First-principles data

ωB97M(2)//PBE0-D3(BJ) predicts that the gas-phase reaction ZrF → Zr + F (remark: not checked against measurements; a ground state's spin is unsure; spin-orbit coupling is treated only roughly) has a bond-breaking enthalpy at 298 K of 616.4 kJ/mol.
DD-RSH-CAM gives Ta_i in monoclinic zirconia a d_min(Ta–O), q = +5 of 1.88 Å, a d_min(Ta–O), q = +4 of 1.94 Å, a d_min(Ta–O), q = +2 of 2.08 Å and a d_min(Ta–O), q = +1 of 2.11 Å.
ωB97M-V//ωB97X-D3(BJ) gives the gas-phase dissociative electron attachment e⁻ + ZnCl2(OMe2) → ZnCl(OMe2)⁻ (as loosely held pieces) + Cl (remark: not checked against measurements) a 0 K thermochemical limit for the reaction of 2.72 eV.
r2SCAN+rVV10 gives Al(111) with adsorbed Cl2 and no other surface species or termination layer (coverage 0.91 per nm², reacted: split into 2 × Cl (on Al), 1 Cl-Cl bond opened) a shortest bond length between an Cl atom of the adsorbate and an Al atom of the surface of 2.18 Å.
r2SCAN+rVV10//rev-vdW-DF2 predicts that F(ads) on CoAl(110), Al/Co-terminated (remark: the same calculation in rev-vdW-DF2 missed its lab check; the slab's lower magnetic state isn't used) has an adsorption energy ΔE_ads (exothermic negative) of -4.68 eV and a formation energy ΔE_f with respect to gaseous HF and H2 of -1.01 eV.
CCSD(T)//ωB97X-D3(BJ) predicts that gaseous AlCl3(CO) (name: carbonyltrichloroaluminium) (remark: not checked against measurements) has an IP_vert of 11.61 eV, an adiabatic IE of 10.96 eV, an EA_v of 0.23 eV, an EA (adiabatic) of 1.53 eV and an E(neutral) − E(anion) at the anion's equilibrium geometry of 2.61 eV.
HISS predicts that the F_O defect in a-In-Ga-Zn-O with a cation ratio of In:Ga:Zn = 3:2:1 (O site originally coordinated by Zn (2.01 Å) and two In (2.04 and 2.10 Å)) (remark: a learned potential made the glass; not checked against measurements; one site in one model) has an energy of reaction of ½F2 with the oxygen vacancy of charge 0 to give a filled site of charge +1 (Fermi level at the bottom of the conduction band, negative if energetically favourable) of -4.23 eV and an energy of reaction of ½F2 with the oxygen vacancy of charge +2 to give a filled site of charge +1 (Fermi level at the bottom of the conduction band, negative if energetically favourable) of -4.69 eV.
r2SCAN+rVV10 gives SeEt2 adsorbed on α-cristobalite SiO2(101) with 4.9 single silanols per nm² (molecular adsorption, coverage 0.61 nm⁻²) an energy cost of deforming the surface to its adsorbed geometry of 0.11 eV, a distortion energy of the adsorbate, E_dist,ads of 0.02 eV, a ΔE_int of the deformed adsorbate and slab of -0.87 eV and a nonlocal vdW term of the adsorption energy of -0.29 eV.
CCSD(T)//ωB97X-D3(BJ) gives the protonolysis reaction ScCl3 + HN(CH3)2 → Sc(N(CH3)2)Cl2 + HCl in the gas phase (remark: the same calculation in ωB97M-V missed its lab check on transition metals' reaction enthalpies) a H(products) − H(reactants) at 298 K of 76.7 kJ/mol.
PBE0-D3(BJ)/SMD//B3LYP-D4 with no outer waters predicts that the aqueous equilibrium [NbF6]⁻ + F⁻ ⇌ [NbF7]²⁻ (remark: the same calculation in ωB97M-V/SMD missed its lab check; the method's mean absolute error on like measurements is 8.8 log units) has a log10 K_assoc at T = 25 °C of 6.6.
r2SCAN with semicore states gives an In atom (bonded to 5 O at 2.04 to 2.29 Å) in a-InGaZnO4 (undefected host, quenched structure no. 1) (remark: such values missed their lab check, which had only other elements; a learned potential made the glass) a ¹¹⁵In NMR quadrupolar coupling parameter C_Q of 304 MHz.
harmonic transition-state theory on rev-vdW-DF2 predicts that the decomposition of surface-bound Al(CH3)2Cl to surface-bound Al(CH3)2 and chlorine adatom on Mo(110) (remark: this method missed its lab check on barriers; it probably has a faster way to split) has a log10(k_f/s⁻¹) at 200 °C of 12.6, a log10(k_f/s⁻¹) at 300 °C of 12.7, a log10(k_f/s⁻¹) at 400 °C of 12.7, a log₁₀(k_−1/s⁻¹), reverse step, per site with θ = 1 for each reacting adsorbate, T = 300 °C of 8.2 and a base-10 logarithm of the reactive sticking coefficient at 300 °C of 0.0.
TASK gives an O vacancy with added N near the interface of amorphous HfO2 on amorphous In2O3 (0.0 Å into the amorphous HfO2 from interface 1) (remark: one site in one model; a metastable level in HSE06; includes a wider rearrangement of the stack; the same calculation in HSE06 missed its lab check) a +3/+2 trap level above the valence band edge of amorphous In2O3 of 0.95 eV and a +2/+1 trap level above the valence band edge of amorphous In2O3 of 1.11 eV.
r2SCAN predicts that the N_O defect in a-In-Ga-Zn-O with a cation ratio of In:Ga:Zn = 3:1:2 (O position with first-shell Zn at 1.93, 1.94 Å and In at 2.05 Å in the undefected host, E_F at the CB minimum, (1/2)N2 and (1/2)O2 as energy references) (remark: a learned potential made the glass; not checked against measurements, and a related check on crystals missed; a single hole may be bound too weakly; one site in one model) has an energy of formation for charge state 0 of 4.53 eV.
PBEsol gives wz-AlN with In on 25% of all cation sites, ordered into alternate cation layers along c (Al36In12N48 cell relaxed to zero stress, spatially uniform P reversal passing through the layered hexagonal configuration) (remark: the same calculation in r2SCAN+rVV10 missed its lab check; real films switch at far lower fields) an intrinsic coercive field from the maximum slope of the switching path, forward of 37.5 MV/cm and an intrinsic coercive field from the maximum slope of the switching path, backward of 37.5 MV/cm.
RPBE//rev-vdW-DF2 gives CH3NC* → CH3N* + C* on the Si-terminated C49-TiSi2(021) surface (a < c < b) a forward barrier E_a,fwd, referenced to the adsorbed reactant of 0.84 eV.
HSE06-D3(BJ)//r2SCAN+rVV10 predicts that the reaction SnCl4(g) + H* → SnCl3* + HCl(g) (exchange with a surface group; the two bonds swap partners) at a surface Ge atom on H-passivated Ge(111) (periodic surface cell, 1.25 nm²) (remark: not checked against measurements) has a ΔE_ads before reaction (negative if bound) of -0.52 eV, a ΔE_rxn from the separated reactants to the separated products of -0.76 eV, a ΔE_rxn from the separated reactants to the adsorbed products, prior to desorption of -1.06 eV and a desorption energy of the volatile product of 0.30 eV.
ωB97X-D3(BJ) predicts that gaseous Ru(chd)(CO)3⁻ (doublet, rearranged, anion of: tricarbonyl(1,3-cyclohexadiene)ruthenium) has a minimum internuclear distance r_min(Ru–C) of 1.864 Å.
scalar-relativistic LDA predicts that an isolated neutral Mg–Tl atom pair (lowest-lying state found, measured from the free-atom dissociation limit) (remark: not checked against measurements) has a pair potential V(r) at r = 0.6 Å of 808.9 eV, a pair potential V(r) at r = 0.7 Å of 482.5 eV and a pair potential V(r) at r = 0.8 Å of 303.0 eV.
PBEsol ΔSCF on r2SCAN+rVV10 geometries gives a C atom (bonded to 2 H and 2 C) of intact adsorbed EtCOOH on clean α-Al2O3(0001) (adsorbate coverage of 0.73 per nm²) (remark: not checked against measurements; at best metastable, as a reacted form is lower) a core-level C 1s binding-energy shift (relative to C bonded to 2 H and 2 C in gaseous EtCOOH) of -0.21 eV.
r2SCAN+rVV10//rev-vdW-DF2 gives Rh(211): cyclo[CCH(O)CH2CH2CCHCHCH]* → cyclo[C(O)CCHCHCHCCH2CH2]* + H* (remark: the same calculation in rev-vdW-DF2 missed its lab check; the slab's lower magnetic state isn't used) a forward barrier E_a,fwd, referenced to the adsorbed reactant of 0.56 eV.
PBEsol predicts that Al0.67Sc0.33N with 8.33% cation-site Ga doping in the layered-hexagonal (h-BN-type) phase, layers held planar (epitaxially strained to the (0001) plane of the wurtzite phase at -2% biaxial strain, single Al28Sc16Ga4N48 SQS) (remark: not checked against measurements) has a lattice constant a of 3.206 Å and a c of 4.606 Å.
r2SCAN predicts that the H_i–O_i pair in beta-silicon nitride (in the q = +1 charge state) (remark: such values missed their lab check; the frozen core may make Si's shifts 10 to 20% too large) has a Si 2p initial-state CLS (binding-energy scale, perfect-crystal reference) of one atom at a distance of 2.4 Å from the defect centre of 1.10 eV, a Si 2p initial-state CLS (binding-energy scale, perfect-crystal reference) of one atom at a distance of 2.6 Å from the defect centre of 0.94 eV, a Si 2p initial-state CLS (binding-energy scale, perfect-crystal reference) of one atom at a distance of 2.8 Å from the defect centre of 0.56 eV, a Si 2p initial-state CLS (binding-energy scale, perfect-crystal reference) of one atom at a distance of 2.9 Å from the defect centre of 0.52 eV and a Si 2p initial-state CLS (binding-energy scale, perfect-crystal reference) of one atom at a distance of 3.0 Å from the defect centre of 0.95 eV.
PBEsol ΔSCF on r2SCAN+rVV10 geometries gives a surface Zn atom (bonded to 3 O, and to N of the adsorbate; 0.7 Å below the adsorbate-free surface's top heavy atom) beside the adsorbed product of the step O-H* + Hf(NMe2)4 → O-Hf(NMe2)3* + HNMe2 on hydroxyl-terminated wurtzite ZnO(0001) with bridging OH at a surface density of 5.6 nm⁻² (adsorbate coverage of 0.92 per nm²) (remark: its lab check passed, but had no case like this; the slab has an unscreened polarization field; the slab's own field lowers the top's lines by roughly 0.2 eV against the substrate's; the product may have lower forms) a Zn 2p3/2 relative binding energy (substrate line set to zero) of -0.08 eV.